With PBE+U, we obtain for La$_2$MnO$_6$Pt (P2$_1$/c, monoclinic) a cell parameter a of 5.634 Å, a lattice constant b of 5.863 Å, a unit cell dimension c of 9.804 Å and a conventional unit cell angle β of 124.8 deg.
Calculations on C$_2$InLa$_6$Mg (P4/mmm, tetragonal) with SevenNet-0 (machine-learned potential) yield a cell volume per atom of 29 Å^3/atom.
Calculations on CoZnO2 (P3m1) (P3m1 order with 50% unlike pairs) with GGA-PBE yield a cell volume per atom of 12 Å^3/atom.
Calculations on Au$_2$CuSn$_3$ (P6$_3$/mmc, hexagonal) ((0001) in-plane biaxial strain of -2.25%) with GGA-PBEsol yield a cell volume per atom of 20 Å^3/atom.
With PBEsol0, we obtain for CsGeI3 (Pm-3m) (on the lattice of CsSnI3) a calculated band gap E$_g$ of 2.0 eV. Measurements on unstrained CsGeI3 (perovskite) find a band gap of 1.6 eV.
Calculations on Hf$_4$N$_7$Zr$_3$ (R$\bar{3}$m, rhombohedral) (uniaxial [0001] strain of +1%) with GGA-PBEsol yield a cell parameter a of 3.185 Å, a unit cell dimension c of 55.38 Å, a mass per unit volume of 11.12 g/cm³, a ⟨d$_{NN}$⟩ of 2.245 Å, a minimum first-shell distance around Hf of 2.223 Å and a distance from Hf to its farthest first-shell neighbor of 2.262 Å.
With PET-MAD-S 1.6 (machine-learned potential), we obtain for CMoSZr (P3m1, trigonal) (ordered, space group P3m1, 50% unlike pairs) a VRH shear modulus G of 82.47 GPa, an aggregate Young's modulus Y (VRH) of 213.5 GPa, a max. Γ phonon freq. (computed cell) of 598.1 cm⁻¹ and an energy relative to the P$\bar{6}$m2 ordering with 100% unlike pairs of -7.989 meV per atom.
Calculations on CFKO$_3$Sr (P$\bar{6}$m2, hexagonal) (uniaxial [0001] strain of +1.5%) with PET-MAD-S 1.6+D3(BJ) (machine-learned potential) yield a strain energy per atom of 1.160 meV per atom and a uniaxial stress (tension positive) of 1.521 GPa.
Calculations on CrF$_6$KTl$_2$ (Fm$\bar{3}$m, cubic) with r²SCAN yield a net spin moment of 0.3 μB per atom.
Calculations on Li$_4$P$_4$SiSn (Amm2, orthorhombic) with SevenNet-l3i5 (machine-learned potential) (remark: doubtful: it relaxed to a cell whose proportions differ from the given one's by over 8%) yield a heat of formation of -0.2 eV atom⁻¹.
With GFN1-xTB (tight binding), we obtain for ZnGa6SiN8 (P-42m) a bulk modulus K of 95 GPa.
Calculations on Ga$_2$SSe$_3$Tl$_2$ (P3m1, trigonal) with PET-OMat-S+D3(BJ) (machine-learned potential) yield a cell volume per atom of 27 Å^3/atom.
Calculations on TiTaRuCu (F-43m) (-0.8% biaxial strain in the (001) plane) with GGA-PBE yield a calculated band gap E$_g$ of 0.0 eV.
Calculations on CsCl-type CoSi ((111) in-plane biaxial strain of +3.6%) with GGA-PBEsol yield a net spin moment of 0.3 μB per atom.
Calculations on YAl3O6 (C2/m) (-2.4% biaxial strain in the (001) plane) with r²SCAN (remark: doubtful) yield a harmonic average of the effective mass of holes over crystal directions of 1.290 m_e and a strain energy per atom of 15.70 meV per atom.
Calculations on InGaO3 (R3c) (+1.6% uniaxial strain along [11-20], other dimensions held) with HSE06@PBE yield a calculated minimum direct band gap of 3.229 eV. When unstrained InGaO3 (β-Ga2O3 type, C2/m) is measured, the band gap is 3.3 eV (approximate).